{"formula": "the gas-phase dissociative electron attachment e⁻ + ZnEt(vinyl) → ZnEt + C2H3⁻", "xc": "ωB97M-V//ωB97X-D3(BJ)", "remark": "not checked against measurements", "0 K thermochemical limit for the reaction [eV]": 2.72}